Computed values

## β-NaFeO2-type magnesium silicon nitride
r2SCAN+rVV10 results
calculated max. energy gap near EF: 4.547 eV
calculated energy gap between occupied and unoccupied states: 4.547 eV
experiment: band gap = 5.6 eV (X-ray emission and absorption)

## AgAu₃ (space group C2/m), neutral Ag vacancy (V_Ag), 36-atom cell
r2SCAN results
mean density of states in a window of roughly ±0.4 eV centred on EF: 0.276 states/eV per atom